First-principles data

* Ir(111) surface under thermal ALD of Ir with IrCl(CO)3, O3 and H2 supplied in turn, doses: 10 Pa for 2 s then 100 Pa for 10 s then 100 Pa for 10 s, with 5 s purges: a mean-field microkinetic model on optB88-vdW//rev-vdW-DF2 (worse than guessing on published processes) (remark: this model missed its lab check; the model has no sink for the precursor's carbon, so any that stays limits growth; unlimited, CVD-like growth from an endless supply of gas) net Ir atom uptake per ALD cycle at 300 °C 41 atoms/nm²